VNbCN in C2/m, monoclinic, at 6 GPa | PBEsol+DMFT | largest paramagnetic-state d-shell local moment at long times: 0.182 μB | instantaneous d-shell moment (maximum over sites): 1.770 μB | quasiparticle mass enhancement 1/Z: 1.236
B2 RhIn, -0.5% (110) biaxial strain | PBEsol+DMFT | largest paramagnetic-state d-shell local moment at long times: 0.092 μB | instantaneous d-shell moment (maximum over sites): 1.142 μB | quasiparticle mass enhancement 1/Z: 1.141
HfNbSnS6 in Cm, monoclinic | PBEsol+DMFT | largest paramagnetic-state d-shell local moment at long times: 0.164 μB | instantaneous d-shell moment (maximum over sites): 1.655 μB | quasiparticle mass enhancement 1/Z: 1.092
Ba2PtFeZn6 in Fm-3m, cubic | PBEsol+DMFT | largest paramagnetic-state d-shell local moment at long times: 0.249 μB | instantaneous d-shell moment (maximum over sites): 1.667 μB | quasiparticle mass enhancement 1/Z: 1.126
IrCo8 in I4/mmm, tetragonal | PBEsol+DMFT | largest paramagnetic-state d-shell local moment at long times: 0.602 μB | instantaneous d-shell moment (maximum over sites): 1.585 μB | quasiparticle mass enhancement 1/Z: 1.919
SrCaCu4O6 in Pmm2, orthorhombic | PBEsol+DMFT | largest paramagnetic-state d-shell local moment at long times: 0.815 μB | instantaneous d-shell moment (maximum over sites): 0.930 μB
PtFeP2 in P21/m, on the lattice of RuFeP2 | PBEsol+DMFT | largest paramagnetic-state d-shell local moment at long times: 0.239 μB | instantaneous d-shell moment (maximum over sites): 1.601 μB | quasiparticle mass enhancement 1/Z: 1.252
NiAs-type NbS in P63/mmc | PBEsol+DMFT | largest paramagnetic-state d-shell local moment at long times: 0.152 μB | instantaneous d-shell moment (maximum over sites): 1.693 μB | quasiparticle mass enhancement 1/Z: 1.124
CaCrRh2 in P4/mmm, tetragonal | PBEsol+DMFT | largest paramagnetic-state d-shell local moment at long times: 2.452 μB | instantaneous d-shell moment (maximum over sites): 2.996 μB
CuGeF6 in R-3, rhombohedral | PBEsol+DMFT | largest paramagnetic-state d-shell local moment at long times: 0.960 μB | instantaneous d-shell moment (maximum over sites): 0.982 μB
manganese mononitride (MnN) in I4/mmm, tetragonal, +1% (100) biaxial strain | PBEsol+DMFT | largest paramagnetic-state d-shell local moment at long times: 3.389 μB | instantaneous d-shell moment (maximum over sites): 3.623 μB
Sc2NbB6 in P6/mmm, hexagonal | PBEsol+DMFT | largest paramagnetic-state d-shell local moment at long times: 0.000 μB | instantaneous d-shell moment (maximum over sites): 1.673 μB | quasiparticle mass enhancement 1/Z: 1.021
CoPt2Cu2 in P-3m1, trigonal, under uniaxial strain of -1.2% in the [0001] direction | PBEsol+DMFT | largest paramagnetic-state d-shell local moment at long times: 1.493 μB | instantaneous d-shell moment (maximum over sites): 1.833 μB | quasiparticle mass enhancement 1/Z: 3.465
Mn3CuAl4 in Pmmm, orthorhombic, -2.4% (001) biaxial strain | PBEsol+DMFT | largest paramagnetic-state d-shell local moment at long times: 1.885 μB | instantaneous d-shell moment (maximum over sites): 2.503 μB | quasiparticle mass enhancement 1/Z: 3.456
LuPdAl in Pnma, orthorhombic | PBEsol+DMFT | largest paramagnetic-state d-shell local moment at long times: 0.000 μB | instantaneous d-shell moment (maximum over sites): 0.767 μB | quasiparticle mass enhancement 1/Z: 1.004
KNaMnH6 in P42/mmc, tetragonal | PBEsol+DMFT | largest paramagnetic-state d-shell local moment at long times: 3.256 μB | instantaneous d-shell moment (maximum over sites): 3.412 μB
MnFe3Pd3Ni in Pmm2, orthorhombic, +2.4% (001) biaxial strain | PBEsol+DMFT | largest paramagnetic-state d-shell local moment at long times: 3.843 μB | instantaneous d-shell moment (maximum over sites): 3.948 μB
Ru4CoAu4 in I4/mmm, -2.4% biaxial strain in the (100) plane | PBEsol+DMFT | largest paramagnetic-state d-shell local moment at long times: 1.501 μB | instantaneous d-shell moment (maximum over sites): 1.832 μB | quasiparticle mass enhancement 1/Z: 2.050
CaRhP in P42/mmc, tetragonal | PBEsol+DMFT | largest paramagnetic-state d-shell local moment at long times: 0.088 μB | instantaneous d-shell moment (maximum over sites): 1.104 μB | quasiparticle mass enhancement 1/Z: 1.115
AlB2-type niobium diboride in P6/mmm, hexagonal, +1.2% (10-10) biaxial strain | PBEsol+DMFT | largest paramagnetic-state d-shell local moment at long times: 0.000 μB | instantaneous d-shell moment (maximum over sites): 1.679 μB | quasiparticle mass enhancement 1/Z: 1.067
PtCo2PdNi4 in P-4m2, tetragonal | PBEsol+DMFT | largest paramagnetic-state d-shell local moment at long times: 1.471 μB | instantaneous d-shell moment (maximum over sites): 1.835 μB | quasiparticle mass enhancement 1/Z: 3.055
D022 niobium trialuminide | PBEsol+DMFT | largest paramagnetic-state d-shell local moment at long times: 0.000 μB | instantaneous d-shell moment (maximum over sites): 1.700 μB | quasiparticle mass enhancement 1/Z: 1.085
HfFeSb in P63mc, hexagonal | PBEsol+DMFT | largest paramagnetic-state d-shell local moment at long times: 0.764 μB | instantaneous d-shell moment (maximum over sites): 1.826 μB | quasiparticle mass enhancement 1/Z: 1.806
Ca2RuTaO6 in C2/m, monoclinic | PBEsol+DMFT | largest paramagnetic-state d-shell local moment at long times: 0.897 μB | instantaneous d-shell moment (maximum over sites): 1.365 μB
CaVS3 in Cmc21, orthorhombic | PBEsol+DMFT | largest paramagnetic-state d-shell local moment at long times: 0.673 μB | instantaneous d-shell moment (maximum over sites): 1.836 μB | quasiparticle mass enhancement 1/Z: 1.703
corundum-type titanium(III) oxide in R-3c, rhombohedral | PBEsol+DMFT | largest paramagnetic-state d-shell local moment at long times: 0.165 μB | instantaneous d-shell moment (maximum over sites): 1.330 μB | quasiparticle mass enhancement 1/Z: 1.363
Y2MnNi4As3 in P-4m2, tetragonal | PBEsol+DMFT | largest paramagnetic-state d-shell local moment at long times: 3.472 μB | instantaneous d-shell moment (maximum over sites): 3.635 μB
Ti5Ga in Cmmm, orthorhombic | PBEsol+DMFT | largest paramagnetic-state d-shell local moment at long times: 0.268 μB | instantaneous d-shell moment (maximum over sites): 1.677 μB | quasiparticle mass enhancement 1/Z: 1.246
Ni5SnAs2 in Immm, orthorhombic | PBEsol+DMFT | largest paramagnetic-state d-shell local moment at long times: 0.072 μB | instantaneous d-shell moment (maximum over sites): 0.988 μB | quasiparticle mass enhancement 1/Z: 1.327
Ti2FeIr2PdZnGa in I212121 | PBEsol+DMFT | largest paramagnetic-state d-shell local moment at long times: 0.421 μB | instantaneous d-shell moment (maximum over sites): 1.750 μB | quasiparticle mass enhancement 1/Z: 1.412
CoNi5 in P-62m, hexagonal, (0001) plane strained biaxially by +2%, remaining dimensions unchanged | PBEsol+DMFT | largest paramagnetic-state d-shell local moment at long times: 1.340 μB | instantaneous d-shell moment (maximum over sites): 1.785 μB | quasiparticle mass enhancement 1/Z: 2.604
HfFe2Al in Fm-3m, cubic | PBEsol+DMFT | largest paramagnetic-state d-shell local moment at long times: 0.451 μB | instantaneous d-shell moment (maximum over sites): 1.714 μB | quasiparticle mass enhancement 1/Z: 1.535